Computed values

We ran r²SCAN on a thin (100)-oriented layer of SrIn2Bi (about 10 Å thick, orientation given in the ordered crystal's axes, with gallium in place of the outermost indium) and found that its work function is 3.47 eV.
When neutral Ga_{Sc} in Sc2In2GaN5 (Immm) (30-atom supercell) is calculated with r²SCAN, the mean outward shift of the defect site's first shell of neighbours is -0.054 Å and the largest shift of a host atom is 0.124 Å.
We ran HSE06 on Al2PSb (Fdd2) and found that its lattice constant a is 8.231 Å, its lattice constant b is 8.232 Å, its lattice constant c is 11.55 Å, its density is 3.510 g/cm³, its mean distance to the nearest neighbour is 2.456 Å and its mean distance from P to its 4 nearest neighbours is 2.392 Å.
When neutral V_{Al} in CaMgAl4 (F-43m) (48-atom supercell) is calculated with r²SCAN, the density of states within about 0.4 eV of the Fermi level is 0.477 states/eV per atom.
We ran r2SCAN+rVV10 on Cs4Co2Se3SF2 (Cm) and found that its calculated band gap is 1.17 eV.
We ran GGA-PBEsol on the (010) surface of Co2P2O7 (P21/c) (4.8 Å film) (remark: not the ground state) and found that its ionization energy is 5.85 eV.
We ran r²SCAN on the (100) surface of MgGaNO (Pca21) (14.0 Å film) and found that its electron affinity is 3.03 eV.
When Pt_{Ta} in wolframite indium tantalate (P2/c) (1-in-4 replacement) is calculated with HSE06, the calculated widest gap near the Fermi level is 2.304 eV, the calculated gap between filled and empty levels is 1.302 eV, the net spin moment of the cell is 1 μB and the largest spin moment on one atom is 0.350 μB.
When Ga6Al2NP7 (Pm) is calculated with SG4, the calculated widest gap near the Fermi level is 0.720 eV and the calculated gap between filled and empty levels is 0.720 eV.
When Nb_{W} (next to 6 Te) in W2STe3 (P-3m1) (25% Nb doping) is calculated with HSE06 (remark: doubtful: a hybrid seldom loses a moment, so this one has probably kept a false state from its start), the calculated gap between filled and empty levels is 0.000 eV, the net spin moment of the cell is 0.129 μB and the largest spin moment on one atom is 0.095 μB.
We ran GGA-PBEsol on NbTa3C2 (C2/m) and found that its energy of formation is -0.63 eV/atom.
We ran HSE06 on Sb substituting for Bi in Ti6ZnBi (P-6m2) (1 in 6) and found that its density of states within about 0.4 eV of the Fermi level is 0.682 states/eV per atom.
We ran HSE06 on the (10-10) surface of Sc3RuRh2Ga3 (P-62m) (18.9 Å film) and found that its calculated band gap is 0.00 eV.
We ran HSE06 on a neutral Si vacancy (site 1 of 2) in BaSr2Mn2Si4O14 (C2) (46-atom cell) (remark: doubtful) and found that its mean outward shift of the defect site's first shell of neighbours is 0.360 Å and its largest shift of a host atom is 0.707 Å.
When NaAgIn2Te4 (I-42m) is calculated with HSE06, the calculated widest gap near the Fermi level is 1.100 eV and the calculated gap between filled and empty levels is 1.100 eV.
When the (001) surface of Zr2VTe4 (C2/m) (12.1 Å film) is calculated with r²SCAN, the net moment is 0.20 μB/atom.